Calculated properties

RuO2 on the (0001) surface of ruthenium precovered with 5.9 iodine atoms per nm², surface cell area 1.02 nm² by rev-vdW-DF2 → adsorbate net charge from Bader charge analysis -0.81 e, change in surface work function after adsorption 0.18 eV, maximum harmonic vibrational wavenumber of the adsorbate 606 cm⁻¹
β-Si3N4 (P63/m), C on Si's site, charge -3, spin 1/2, about C1 symmetry, nucleus: Si with 4 N at 1.71 to 2.13 Å and 1 C at 1.94 Å, 1.94 Å from the atom with the most spin by DD-PBE0 on HSE06 geometries (remark: this charge is never the stable one) → spin-up minus spin-down electron count in the atom's Voronoi cell -0.004 electrons
methyl-functionalized amorphous SiO2 (model of SiOCH) with 2.8 Si-CH3/nm² and 1.4 OH/nm², reaction C4H12NSi* + NH3 → C4H14N2Si + H* at a full inhibitor layer of bis(dimethylamino)dimethylsilane (bound by SiMe2(NMe2)2 + H* → SiC4H12N* + C2H7N; 0.7 per nm²), 1.45 nm² supercell by rev-vdW-DF2//r2SCAN+rVV10 (remark: r2SCAN+rVV10 missed its lab check on layers' densities and losses; one patch of a glass that a learned potential made; the slab may have a lower form) → barrier height measured from the adsorbed state 1.38 eV, ΔE_TS (vs. separated reactants) 1.04 eV, adsorbed-product state energy with respect to the isolated reactants 0.20 eV, ΔE_rxn (separated reactants → separated products) 1.08 eV, energy of desorption of the volatile product 0.88 eV
OH-terminated amorphous HfO2 (6.7 OH nm⁻²), full inhibitor layer of pentanenitrile (bound by BuCN + H* → C5H10N*), lateral cell area 1.19 nm², 3.3 molecules per square nanometre by optB88-vdW//r2SCAN+rVV10 (remark: r2SCAN+rVV10 missed its lab check on layers' densities and losses; one patch of a glass that a learned potential made; this layer may not form) → average reaction energy per molecule -1.37 eV, ΔE_r of re-attaching the weakest-held molecule -1.39 eV
clean TiN(100) surface, reaction TiI4 → TiI3* + I*, 1.16 nm² supercell by RPBE//r2SCAN+rVV10 (remark: not checked against measurements) → adsorbed-product state energy with respect to the isolated reactants -1.26 eV
am-Ga2O3, O atom (bonded to 3 Ga; 3.22 Å from the defect) at an O vacancy holding one H (charge -1; as H on metal; the missing O was bonded to 3 Ga; nearest metals Ga at 1.6 Å, Ga at 1.9 Å, Ga at 2.4 Å, Ga at 3.2 Å and Ga at 3.5 Å) by DFT (r2SCAN) (remark: such values missed their lab check; a learned potential made the glass; metals trap two of the electrons, and in HSE06 such forms are almost never as stable as charge +1) → ¹⁷O C_Q 3.14 MHz, EFG tensor asymmetry 0.09
Cl_Ni substitutional defect at the (111) twin boundary in MnP-type NiSi, A = 1.14 nm² per solute by DFT (r2SCAN) (remark: not checked against measurements; the cut leaves faces that lie above the crystal's plain ones) → Rice-Wang change in cleavage work per impurity atom (negative when embrittling), impurity left in place on cleavage -4.39 eV, change in the Griffith work of interfacial separation due to the solute (solute left at the site where cleavage finds it) -0.62 J m-2, surface binding energy of the solute with respect to a substitutional site in bulk NiSi, solute left in place on cleavage, negative for binding -6.21 eV
low-density a-InGaZnO4 (ρ = 4.75 g/cm³), O atom (bonded to 1 In, 1 Ga and 2 Zn at 1.93 to 2.17 Å), defect-free, melt-quenched sample 7 by r2SCAN with semicore states (remark: such values missed their lab check; a learned potential made the glass) → ¹⁷O C_Q 2.63 MHz
SiH4 adsorbed on F-terminated Si(111), with one F on each top Si atom, molecular adsorption, coverage 0.87 nm⁻² by RPBE-D3//r2SCAN+rVV10 (remark: not checked against measurements; an idealized termination) → E_slab+ads − E_slab − E_ads,free -0.12 eV
aqueous cleavage of the Ge-Si bond of Ge(OSiH3)2(SiH3)-SiH3 (a cluster model of SiGe under its native oxide) by F⁻, with 3 extra explicit water molecules and 1 M etchant, via an associative route by ωB97M-V/C-PCM//B3LYP-D4 (remark: this method missed its lab check; no saddle was found, so a constrained structure stands in for it) → G(TS1) − G(separated reactants) for Ge–F formation at 25 °C 38.0 kJ mol⁻¹
polar orthorhombic (Pca21) ZrO2 with Si on 6.25% of the cation sites, with the dopants filling adjacent cation planes in turn, normal to the polar phase's c axis, stress-free, Zr30Si2O64 cell, lowest unconstrained path found for polarization reversal in 32 formula units by DFT (r2SCAN) (remark: not checked against measurements; the path passes a structure below both polar states) → transition-state energy for polarization switching, relative to the initial polar state 0.4 meV per formula unit
Si–H bond-breaking reaction of the model silicon cluster Si(SiH3)3-H with OH⁻ in water, with 3 extra explicit water molecules and 1 M etchant, via an associative route by ωB97M-V/SMD//B3LYP-D4 (remark: this method missed its lab check; the change with temperature is unreliable) → maximum Gibbs energy rise from the reactants or any minimum to a later transition state at 80 °C 86.3 kJ mol⁻¹, log10(k_Eyring/s⁻¹) per bond at 80 °C with 1 mol/L etchant 0.1
gaseous SF4Cl⁺, cation of: chlorotetrafluorosulfur by ωB97M-V//ωB97X-D3(BJ) → multiplicity of the electronic ground state 1
hydroxylated α-Al2O3(0001) (15.3 μ-OH nm⁻²) after adsorbing 5.8 HF nm⁻², 1.37 nm² surface cell by r2SCAN+rVV10 (remark: a rebuilt layer, which a real surface needn't reach; from a provisional projection) → mean H-O ICOHP for added H bonded to 1 O -9.20 eV, mean ICOBI per H–O bond, added H with 1 O neighbors 0.77
originally bare MgO(100) in which 0.7 O per nm² were replaced by 2 F apiece, 1.41 nm² surface cell by r2SCAN+rVV10 (remark: from a provisional projection) → back-bond strength as mean ICOHP before modification, Mg–O bonds that stay intact at surface Mg bonding to 1 added F -1.38 eV, mean ICOHP of the intact Mg–O back bonds after modification, for surface Mg bonded to 1 added F -1.47 eV
OH⁻-mediated Si–N bond scission in the SiBN model cluster Si(OH)3-NHBH2 in water, with 3 extra explicit water molecules and 1 M etchant, via an associative route by DLPNO-CCSD(T)/CBS//B3LYP-D4 plus ωB97M-V/SMD solvation (remark: this method missed its lab check; the change with temperature is unreliable; ωB97M-V's Si-N barriers are far below those from measured etch rates) → log10(k_Eyring/s⁻¹) per bond at 80 °C with 1 mol/L etchant 2.6
CoSi2 (Fm-3m, #225), slip on (001) with slip vector [100], 1.29 Å between the planes across the cut, 3% out-of-plane compressive strain, constant-stress enthalpy including the work done against the normal load by DFT (r2SCAN) (remark: not checked against measurements) → γ_us (normal relaxation only) 2398 mJ/m², fractional slip displacement at the energy maximum, relaxed only along the plane normal 0.25, peak restoring shear stress from the GSFE curve, normal-only relaxation 27.63 GPa
TiSi2 (Cmcm, #63) by PBEsol + defect scattering theory (remark: not checked against measurements; this defect holds the excess only above a site fraction of about 8e-04 at 400 °C) → residual resistivity per at.% of excess Ti (dilute limit, with Ti on Si's site as the compensating defect, at the 4c Si site whose nearest neighbor is Si at 2.38 Å) 39.1 μΩ cm
O interstitial near the amorphous Al2O3/amorphous InGa3Zn2O8 interface, 1.2 Å into the amorphous Al2O3 from interface 2, bonded to 1 Ga + 1 O + 1 Zn at charge +2, bonded to 2 Al + 1 Zn at charge -2 by hybrid DFT (HSE06) (remark: one site in one model; its depth differs with its charge) → total spin magnetisation in charge state +1 1 μB, shortest bond length of the O atom, to O, charge state +1 1.295 Å, atomic charge of O in the intrinsic atomic orbital basis, charge state +1 -0.33 e, peak single-atom spin from Hirshfeld population analysis, on O, in the +1 charge state 0.56 μB
gas-phase formation of Pt(CH2CHCH2)(NH2NH) and CH3CHCH2 from Pt(CH2CHCH2)2 and N2H4 by protonolysis by ωB97X-D3(BJ) → reacting Pt-C bond length in reactant 1 2.11 Å, Mayer bond order (MBO) of the reactive Pt–C bond in the first reactant 1.77, net charge on the Pt atom in reactant 1 by Hirshfeld partitioning 0.27 e, r(H-N) for the reacting bond of reactant 2 1.02 Å, MBO(H–N) for the reacting bond in the second reactant 0.99
AlIr (Pm-3m, #221), freestanding 1.21-nm-diameter nanowire oriented along the [110] direction, wire stoichiometry Al18Ir18, 36 atoms in the 1D unit cell by PBEsol on rescaled r2SCAN geometries (remark: functionals differ widely on its moments) → density of states at the Fermi level 0.827 states/(eV atom)
α-As2Te3, Si substituting for As, 4i Wyckoff site, 6 Te neighbours, mean distance 2.87 Å by hybrid DFT (HSE06) (remark: spin-orbit coupling matters here, and is left out; a charge may not be stable; this method missed its lab check) → (0/1+) CTL above the VBM 0.43 eV, donor ionization energy (0/1+) 0.33 eV, acceptor ionization energy (1-/0) 0.48 eV, (1-/0) CTL below the CBM 0.28 eV
the reaction chain-C6* → CCCCC* + C* on Si-terminated TaSi2(10-12), chain-C6: a chain of bare carbon atoms by optB88-vdW//rev-vdW-DF2 (remark: the same calculation in rev-vdW-DF2 missed its lab check; the surface itself rearranges) → transition-state energy relative to the adsorbed reactant 1.91 eV
elementary step MoOF* → MoF* + O* on C-covered Mo(110) with 8.9 preadsorbed C atoms per nm², surface cell area 1.12 nm² by optB88-vdW//rev-vdW-DF2 (remark: this method puts whole depositions too far uphill; the surface itself rearranges; the layer rearranges into a higher form than its reference, and a lower one may exist; an adsorbed state may be short-lived; the layer has a lower arrangement that the search missed; may include a further rebuilding of the surface) → reaction energy relative to isolated adsorbed species, without coadsorbate interactions -0.82 eV